| Formula | Symmetry | Case | Functional | Result |
|---|---|---|---|---|
| TlScF6 | R-3 | +3.6% uniaxial strain along [0001] | WC | volume 16.0 Å³/atom |
| CdHgZn2S4 | Cm | +1.5% uniaxial strain along [010], other dimensions held | DFT-r2SCAN | mean distance to the nearest neighbour 2.402 Å; shortest distance from S to its first shell of neighbours 2.328 Å; longest distance from S to its first shell of neighbours 2.562 Å |
| CuAg3In2 | P1 | - | PET-OMat-S (machine-learned potential) | volume 18.5 Å³/atom |
| Ag2CdGeS3Se | Cm | - | DFT (LDA) | volume 22.3 Å³/atom |
| ZrAg2In4 | P4/mmm | - | DFT-HSE06 | theoretical band gap 0.00 eV |
| HfZr2Ru3Fe3Si3 | Imm2 | - | MACE-MPA-0 (machine-learned potential) | formation energy -0.52 eV/atom |
| Ru2NiAl3 | P4/mmm | - | vdW-DF | density of states within about 0.4 eV of the Fermi level 0.570 states/eV per atom |
| Al2BAs3 | I-4m2 | at 8 GPa | PET-OMAD-S (machine-learned potential) | volume 18.1 Å³/atom |